transition-state theory on r2SCAN+rVV10 predicts that the reaction CH3(g) + H* → CH4(g) (abstraction by a radical) at a surface Si atom at a step's edge on bilayer-stepped 4H-SiC(000-1):H surface (2.62 nm² surface cell) (remark: this method missed its lab check on barriers) has a base-10 logarithm of the per-site rate (s⁻¹, per free site) of barrier crossing from the gas at 1 Torr and 1100 °C of 3.8, a base-10 logarithm of the per-site rate (s⁻¹, per free site) of barrier crossing from the gas at 1 Torr and 1350 °C of 4.0 and a base-10 logarithm of the per-site rate (s⁻¹, per free site) of barrier crossing from the gas at 1 Torr and 1600 °C of 4.1.
transition-state theory on RPBE//r2SCAN+rVV10 predicts that the etch step (*Si)2(*SiH)SnF + HF(g) → (*Si)(*SiH)SnF2 + *SiH (HF breaking the Sn-Si back bond; Sn in place of the reacting Si atom) on H-terminated Si(100)-(2×1) (one H per dimer atom) (1.18 nm² surface cell) (remark: r2SCAN+rVV10 missed its lab check on barriers) has a log10 reaction rate (s⁻¹ per free site, from gas, 1 Torr, 25 °C) of -16.6, a log10 reaction rate (s⁻¹ per free site, from gas, 1 Torr, 250 °C) of -8.1, a log10 reaction rate (s⁻¹ per free site, from gas, 1 Torr, 600 °C) of -3.5, a common logarithm of the rate coefficient in s⁻¹ for crossing the barrier from the adsorbed state at 25 °C of -10.1 and a common logarithm of the rate coefficient in s⁻¹ for crossing the barrier from the adsorbed state at 250 °C of -0.2.
transition-state theory on HSE06-D3(BJ)//r2SCAN+rVV10 gives the ligand transfer O* + SF4 → O-SF3* + F*, which hands F to a top Cu atom (originally bonded to 1 O) on bare Cu2O(111) (1.24 nm² cell) (remark: not checked against measurements; a barrierless path may exist; much of the barrier may be the way back from a partly reacted state) a log10 of the rate per empty site in s⁻¹ for gas-phase reactant at 1 Torr crossing the barrier at 150 °C of 2.1, a log10 of the rate per empty site in s⁻¹ for gas-phase reactant at 1 Torr crossing the barrier at 250 °C of 2.0, a log10 of the rate per empty site in s⁻¹ for gas-phase reactant at 1 Torr crossing the barrier at 350 °C of 2.0, a log10 of the unimolecular rate constant in s⁻¹ at 150 °C, adsorbed state to transition state of 2.7, a log10 of the unimolecular rate constant in s⁻¹ at 250 °C, adsorbed state to transition state of 4.6 and a log10 of the unimolecular rate constant in s⁻¹ at 350 °C, adsorbed state to transition state of 5.9.
transition-state theory on RPBE//r2SCAN+rVV10 predicts that the reaction O-H* + Si2Cl6 → O-Si(SiCl3)Cl2* + HCl (first ligand exchange; SiCl3 = trichlorosilyl) on silanol-terminated SiO2(101) in the α-cristobalite structure, αOH = 4.9 OH/nm² (single silanols only) (1.63 nm² surface cell) (remark: r2SCAN+rVV10 missed its lab check on barriers) has a base-10 logarithm of the per-site rate (s⁻¹, per free site) of barrier crossing from the gas at 1 Torr and 100 °C of -21.2, a base-10 logarithm of the per-site rate (s⁻¹, per free site) of barrier crossing from the gas at 1 Torr and 200 °C of -16.9, a base-10 logarithm of the per-site rate (s⁻¹, per free site) of barrier crossing from the gas at 1 Torr and 300 °C of -14.0 and a base-10 logarithm of the per-site rate (s⁻¹, per free site) of barrier crossing from the gas at 1 Torr and 400 °C of -12.0.
transition-state theory on r2SCAN+rVV10 predicts that the etch step CH3F(g) → CH3 (on 1 O) + F (on 1 Ti) (CH3F breaking its C-F bond) on anatase TiO2(101) without adsorbates (1.16 nm² surface cell) (remark: not checked against measurements) has a log10 of the rate per empty site in s⁻¹ for gas-phase reactant at 1 Torr crossing the barrier at 25 °C of -14.4, a log10 of the rate per empty site in s⁻¹ for gas-phase reactant at 1 Torr crossing the barrier at 250 °C of -7.6, a log10 of the rate per empty site in s⁻¹ for gas-phase reactant at 1 Torr crossing the barrier at 600 °C of -3.7, a log10 of the unimolecular rate constant in s⁻¹ at 25 °C, adsorbed state to transition state of -14.1, a log10 of the unimolecular rate constant in s⁻¹ at 250 °C, adsorbed state to transition state of -3.0 and a log10 of the unimolecular rate constant in s⁻¹ at 600 °C, adsorbed state to transition state of 3.0.
transition-state theory on rev-vdW-DF2//r2SCAN+rVV10 gives the reaction N-Hf(NMe2)3* + NH3 → N-Hf(NH2)(NMe2)2* + HNMe2 (co-reactant's ligand exchange; following N-H* + Hf(NMe2)4 → N-Hf(NMe2)3* + HNMe2; the grafted Hf is bonded to one NH and one NH2 of the surface) on β-Si3N4(0001) surface with 6.0 NH2/nm² and 6.0 NH/nm² (1.50 nm² surface cell) (remark: r2SCAN+rVV10 missed its lab check on barriers) a base-10 logarithm of the per-site rate (s⁻¹, per free site) of barrier crossing from the gas at 1 Torr and 100 °C of -0.3, a base-10 logarithm of the per-site rate (s⁻¹, per free site) of barrier crossing from the gas at 1 Torr and 200 °C of 0.2, a base-10 logarithm of the per-site rate (s⁻¹, per free site) of barrier crossing from the gas at 1 Torr and 300 °C of 0.6, a base-10 logarithm of the per-site rate (s⁻¹, per free site) of barrier crossing from the gas at 1 Torr and 400 °C of 0.8, a log10 of the rate coefficient in s⁻¹ for crossing the barrier out of the adsorbed state at 100 °C of 2.8 and a log10 of the rate coefficient in s⁻¹ for crossing the barrier out of the adsorbed state at 200 °C of 4.9.
transition-state theory on ωB97M-V//r2SCAN+rVV10 predicts that the reaction CBr4(g) → CBr3* + Br* (dissociative adsorption; CBr3 goes to the In atom and Br to the P atom) at the two atoms of one dimer (bare In and bare P) on clean InP(001)-2×4 with mixed dimers (2.77 nm² cell) (remark: r2SCAN+rVV10 missed its lab check on barriers) has a base-10 logarithm of the per-site rate (s⁻¹, per free site) of barrier crossing from the gas at 1 Torr and 400 °C of -3.0, a base-10 logarithm of the per-site rate (s⁻¹, per free site) of barrier crossing from the gas at 1 Torr and 550 °C of -2.1, a base-10 logarithm of the per-site rate (s⁻¹, per free site) of barrier crossing from the gas at 1 Torr and 700 °C of -1.6, a log10 of the rate coefficient in s⁻¹ for crossing the barrier out of the adsorbed state at 400 °C of 5.0, a log10 of the rate coefficient in s⁻¹ for crossing the barrier out of the adsorbed state at 550 °C of 6.3 and a log10 of the rate coefficient in s⁻¹ for crossing the barrier out of the adsorbed state at 700 °C of 7.2.
transition-state theory on rev-vdW-DF2//r2SCAN+rVV10 predicts that the ligand transfer F* + SiCl4 → Cl* + SiFCl3, which hands Cl to a top Zr atom (originally bonded to 6 F) on β-phase ZrF4(100) (1.54 nm² surface cell) (remark: r2SCAN+rVV10 missed its lab check on barriers) has a log10 of the rate per empty site in s⁻¹ for gas-phase reactant at 1 Torr crossing the barrier at 150 °C of -7.3, a log10 of the rate per empty site in s⁻¹ for gas-phase reactant at 1 Torr crossing the barrier at 250 °C of -5.9, a log10 of the rate per empty site in s⁻¹ for gas-phase reactant at 1 Torr crossing the barrier at 350 °C of -4.9, a log10 of the unimolecular rate constant in s⁻¹ at 150 °C, adsorbed state to transition state of 0.8, a log10 of the unimolecular rate constant in s⁻¹ at 250 °C, adsorbed state to transition state of 2.9 and a log10 of the unimolecular rate constant in s⁻¹ at 350 °C, adsorbed state to transition state of 4.3.
transition-state theory on RPBE//r2SCAN+rVV10 predicts that the etch step (*Ge)GeF3 + HF(g) → *GeH + GeF4(g) (HF breaking the last Ge-Ge back bond; once the site has reacted with 2 F2) on Ge(100)-(2×1), with one F on each dimer atom (1.28 nm² cell) (remark: r2SCAN+rVV10 missed its lab check on barriers; a higher saddle may lie on the way) has a log10 reaction rate (s⁻¹ per free site, from gas, 1 Torr, 25 °C) of -25.9, a log10 reaction rate (s⁻¹ per free site, from gas, 1 Torr, 250 °C) of -13.6, a log10 reaction rate (s⁻¹ per free site, from gas, 1 Torr, 600 °C) of -6.9 and a common logarithm of the rate coefficient in s⁻¹ for crossing the barrier from the adsorbed state at 25 °C of -17.8.
transition-state theory on RPBE//r2SCAN+rVV10 predicts that the etch step (*Ge)GeCl3 + Cl(g) → *Ge• + GeCl4(g) (Cl• breaking the last Ge-Ge back bond; once the site has reacted with 2 Cl2) on 2×1-reconstructed Si0.5Ge0.5(100) surface, one Cl per dimer atom (site with one Ge initially bonded to three Cl (2.17, 2.17, 2.18 Å) and one Ge (2.57 Å), cell area 1.22 nm²) (remark: r2SCAN+rVV10 missed its lab check on barriers; a lower path may exist; includes the strain of a crowded layer; one random arrangement of the alloy; semilocal DFT tends to lower or remove radicals' barriers; without the halogen atom's spin-orbit coupling) has a log10 of the rate per empty site in s⁻¹ for gas-phase reactant at 1 Torr crossing the barrier at 25 °C of -0.8, a log10 of the rate per empty site in s⁻¹ for gas-phase reactant at 1 Torr crossing the barrier at 250 °C of 1.3 and a log10 of the rate per empty site in s⁻¹ for gas-phase reactant at 1 Torr crossing the barrier at 600 °C of 2.5.
transition-state theory on HSE06-D3(BJ)//r2SCAN+rVV10 gives the reaction SiH3CH3(g) → SiH2CH3* + H* (dissociative adsorption) at the two atoms of one dimer (bare Si and bare Si) on clean Si(001)-(2×1) with one Sb atom in the nearest equivalent top-layer site not bonded to the reaction site (2.36 nm² surface cell) (remark: r2SCAN+rVV10 missed its lab check on barriers) a base-10 logarithm of the per-site rate (s⁻¹, per free site) of barrier crossing from the gas at 1 Torr and 400 °C of 4.0, a base-10 logarithm of the per-site rate (s⁻¹, per free site) of barrier crossing from the gas at 1 Torr and 600 °C of 3.5, a base-10 logarithm of the per-site rate (s⁻¹, per free site) of barrier crossing from the gas at 1 Torr and 800 °C of 3.2, a base-10 logarithm of the per-site rate (s⁻¹, per free site) of barrier crossing from the gas at 1 Torr and 1000 °C of 3.1, a log10 of the rate coefficient in s⁻¹ for crossing the barrier out of the adsorbed state at 400 °C of 10.0 and a log10 of the rate coefficient in s⁻¹ for crossing the barrier out of the adsorbed state at 600 °C of 10.4.
transition-state theory on RPBE//r2SCAN+rVV10 predicts that the ligand transfer F* + SiHCl(CH3)2 → Cl* + SiHF(CH3)2, which hands Cl to a top Hf atom (originally bonded to 5 F and 1 O) on a-HfO2 surface, F surface density 6.7 nm⁻² (1.19 nm² surface cell) (remark: r2SCAN+rVV10 missed its lab check on barriers; a higher saddle may lie on the way; one patch of a glass that a learned potential made; the barrier may be largely the molecule's release from another site; the surface is metastable, as it has a lower form) has a log10 of the rate per empty site in s⁻¹ for gas-phase reactant at 1 Torr crossing the barrier at 150 °C of -11.0, a log10 of the rate per empty site in s⁻¹ for gas-phase reactant at 1 Torr crossing the barrier at 250 °C of -8.8 and a log10 of the rate per empty site in s⁻¹ for gas-phase reactant at 1 Torr crossing the barrier at 350 °C of -7.3.
transition-state theory on HSE06-D3(BJ)//r2SCAN+rVV10 gives the etch step *AlF + HCl(g) → *AlF-Cl + H (on 1 N) (HCl splitting its H-Cl bond) on AlN(10-10) with each surface Al terminated by one F and each surface N by one H (0.93 nm² surface cell) (remark: not checked against measurements; a higher saddle may lie on the way) a log10 reaction rate (s⁻¹ per free site, from gas, 1 Torr, 25 °C) of -27.7, a log10 reaction rate (s⁻¹ per free site, from gas, 1 Torr, 250 °C) of -15.0, a log10 reaction rate (s⁻¹ per free site, from gas, 1 Torr, 600 °C) of -8.1, a common logarithm of the rate coefficient in s⁻¹ for crossing the barrier from the adsorbed state at 25 °C of -25.3, a common logarithm of the rate coefficient in s⁻¹ for crossing the barrier from the adsorbed state at 250 °C of -9.7 and a common logarithm of the rate coefficient in s⁻¹ for crossing the barrier from the adsorbed state at 600 °C of -1.4.
transition-state theory on RPBE//r2SCAN+rVV10 predicts that the ligand transfer F* + CCl4 → Cl* + CFCl3, which hands Cl to a top Al atom (originally bonded to 3 O and 3 F) on fluorinated (0001)-oriented alpha-phase Al2O3, fluorine areal density 15.3×10¹⁴ cm⁻² (1.37 nm² surface cell) (remark: r2SCAN+rVV10 missed its lab check on barriers; a lower path may exist; a surface atom is also pulled from its site; the products lie above the transition state) has a log10 of the rate per empty site in s⁻¹ for gas-phase reactant at 1 Torr crossing the barrier at 150 °C of -27.0, a log10 of the rate per empty site in s⁻¹ for gas-phase reactant at 1 Torr crossing the barrier at 250 °C of -21.2 and a log10 of the rate per empty site in s⁻¹ for gas-phase reactant at 1 Torr crossing the barrier at 350 °C of -17.3.
transition-state theory on r2SCAN+rVV10 gives the reaction SiH4(g) + H* → SiH3* + H2(g) (exchange with a surface group; the molecule's Si atom gives one of its own H atoms to the leaving group, and takes the surface's) at a surface Si atom on Si(001)-(2×1):H with a single P atom directly beneath the reaction site (2.36 nm² surface cell) (remark: not checked against measurements) a base-10 logarithm of the per-site rate (s⁻¹, per free site) of barrier crossing from the gas at 1 Torr and 400 °C of -11.0, a base-10 logarithm of the per-site rate (s⁻¹, per free site) of barrier crossing from the gas at 1 Torr and 600 °C of -7.0, a base-10 logarithm of the per-site rate (s⁻¹, per free site) of barrier crossing from the gas at 1 Torr and 800 °C of -4.5 and a base-10 logarithm of the per-site rate (s⁻¹, per free site) of barrier crossing from the gas at 1 Torr and 1000 °C of -2.8.
transition-state theory on rev-vdW-DF2//r2SCAN+rVV10 predicts that the etch step HCl(g) → Cl (on 3 Cu) + H (on 3 Cu) (HCl breaking its H-Cl bond) on Cu (111) surface, no adsorbates (0.88 nm² surface cell) (remark: not checked against measurements) has a log10 of the rate per empty site in s⁻¹ for gas-phase reactant at 1 Torr crossing the barrier at 25 °C of 4.0, a log10 of the rate per empty site in s⁻¹ for gas-phase reactant at 1 Torr crossing the barrier at 250 °C of 3.8, a log10 of the rate per empty site in s⁻¹ for gas-phase reactant at 1 Torr crossing the barrier at 600 °C of 4.0, a log10 of the unimolecular rate constant in s⁻¹ at 25 °C, adsorbed state to transition state of 9.7 and a log10 of the unimolecular rate constant in s⁻¹ at 250 °C, adsorbed state to transition state of 10.6.
transition-state theory on RPBE//r2SCAN+rVV10 gives the reaction Si2H6(g) → Si2H5* + H* (dissociative adsorption) at the two atoms of one dimer (bare Si and bare Si) on (2×1) structure of the clean Si0.25Ge0.75(001) surface (2.51 nm² surface cell) (remark: r2SCAN+rVV10 missed its lab check on barriers; one random arrangement of the alloy) a base-10 logarithm of the per-site rate (s⁻¹, per free site) of barrier crossing from the gas at 1 Torr and 300 °C of -1.8, a base-10 logarithm of the per-site rate (s⁻¹, per free site) of barrier crossing from the gas at 1 Torr and 400 °C of -1.3 and a base-10 logarithm of the per-site rate (s⁻¹, per free site) of barrier crossing from the gas at 1 Torr and 500 °C of -0.9.
transition-state theory on HSE06-D3(BJ)//r2SCAN+rVV10 gives the ligand transfer F* + BBr3 → Br* + BFBr2, which hands Br to a top Zn atom (originally bonded to 4 F and 1 O) on (10-10) surface of fluorinated wurtzite-type ZnO, 11.9 F atoms/nm² (1.34 nm² surface cell) (remark: r2SCAN+rVV10 missed its lab check on barriers; a barrierless path may exist; a higher saddle may lie on the way; much of the barrier may be the way back from a partly reacted state; the barrier may be largely the molecule's release from another site; the surface is metastable, as it has a lower form) a log10 of the rate per empty site in s⁻¹ for gas-phase reactant at 1 Torr crossing the barrier at 350 °C of 4.3, a log10 of the unimolecular rate constant in s⁻¹ at 150 °C, adsorbed state to transition state of 6.3, a log10 of the unimolecular rate constant in s⁻¹ at 250 °C, adsorbed state to transition state of 7.8 and a log10 of the unimolecular rate constant in s⁻¹ at 350 °C, adsorbed state to transition state of 8.8.
transition-state theory on RPBE//r2SCAN+rVV10 gives the reaction Ge2H6(g) → GeH3* + GeH3* (dissociative adsorption) at the two atoms of one dimer (bare Ge and bare Ge) on H-precovered Si0.75Ge0.25(001)-(2×1), reaction site excepted, under −1.0% epitaxial strain to match Si (2.36 nm² surface cell) (remark: r2SCAN+rVV10 missed its lab check on barriers; one random arrangement of the alloy) a base-10 logarithm of the per-site rate (s⁻¹, per free site) of barrier crossing from the gas at 1 Torr and 400 °C of -5.9, a base-10 logarithm of the per-site rate (s⁻¹, per free site) of barrier crossing from the gas at 1 Torr and 600 °C of -4.1, a base-10 logarithm of the per-site rate (s⁻¹, per free site) of barrier crossing from the gas at 1 Torr and 800 °C of -2.9 and a base-10 logarithm of the per-site rate (s⁻¹, per free site) of barrier crossing from the gas at 1 Torr and 1000 °C of -2.1.
transition-state theory on r2SCAN+rVV10 gives the ligand transfer F* + SiCl2(CH3)2 → Cl* + SiFCl(CH3)2, which hands Cl to a top Hf atom (originally bonded to 6 F) on a-HfF4 (1.39 nm² surface cell) (remark: this method missed its lab check on barriers; one site of one small amorphous model) a log10 of the rate per empty site in s⁻¹ for gas-phase reactant at 1 Torr crossing the barrier at 150 °C of 0.5, a log10 of the rate per empty site in s⁻¹ for gas-phase reactant at 1 Torr crossing the barrier at 250 °C of 0.3, a log10 of the rate per empty site in s⁻¹ for gas-phase reactant at 1 Torr crossing the barrier at 350 °C of 0.3, a log10 of the unimolecular rate constant in s⁻¹ at 150 °C, adsorbed state to transition state of 4.7, a log10 of the unimolecular rate constant in s⁻¹ at 250 °C, adsorbed state to transition state of 6.1 and a log10 of the unimolecular rate constant in s⁻¹ at 350 °C, adsorbed state to transition state of 7.1.